Calculations on the (001) surface of C54 TiSi₂ (film 8.6 angstroms in thickness) with PBE yield a surface energy per unit area of 1.9 J m-2. Calculations on the (001) surface of tetragonal LaNbO₄ (film 5.8 angstroms in thickness) with PBEsol yield a surface energy per unit area of 0.7 J m-2. Calculations on hafnium zirconium chloride (HfZrCl₈) (P2, #3) with revPBE (remark: doubtful) yield an effective mass of electrons of 7.02 m0. Calculations on sodium lanthanum titanium oxide (NaLaTi₂O₆) (Cmmm, #65) with PBE yield a heat of formation of -3.0 eV/atom. Calculations on the (111) surface of β-Co (film 4.0 angstroms in thickness) with PBEsol yield a surface energy per unit area of 2.4 J m-2. In experiments on Co (Fm-3m), the mean surface energy is 2.282 J/m² (high temperature, near melting point). With LDA, we obtain for barium zirconium lead oxide (Ba₄ZrPb₃O₁₂) (Im-3m, #229) a heat of formation of -2.5 eV/atom. With PBEsol, we obtain for magnesium cadmium zinc sulfide (MgCdZn₂S₄) (Cm, #8) a V/N of 21 Å^3/atom. Calculations on indium gallium aluminum arsenide (In₃Ga₂AlAs₆) (P-4m2, #115) with revPBE+D3(BJ) yield a computed largest spacing between adjacent energy levels near the Fermi level of 0.233 eV and a computed gap between the highest occupied and lowest unoccupied levels of 0.233 eV.